Task: estimate the MACE-MPA-0 (machine-learned potential) result for LuNiIn2 (space group Cmcm).
Answer: cell volume per atom 20 Å^3/atom

Task: estimate the HSE06 result for NbMo5CN5 (space group Pm).
Answer: cell volume per atom 10 Å^3/atom

Task: estimate the r2SCAN+D3(BJ) result for Bi2SeS3 (space group Cm).
Answer: cell volume per atom 25 Å^3/atom

Q: What does rigid-ion Morse (force field) give for Sn3SiO8 (space group P3m1)?
A: The cell volume per atom is 26 Å^3/atom.

Q: What does r2SCAN give for ordered Zn0.5Cd1.5TaN3 (space group C2/m)?
A: The cell volume per atom is 12 Å^3/atom.

Task: estimate the r2SCAN result for FeAu4Zn3 (space group P4/mmm).
Answer: cell volume per atom 16 Å^3/atom

Task: estimate the GAM result for Ca3ZnIn4N4 (space group I4mm).
Answer: cell volume per atom 19 Å^3/atom

Q: What does r2SCAN give for Mg5Se4Te (space group I-4m2)?
A: The cell volume per atom is 28 Å^3/atom.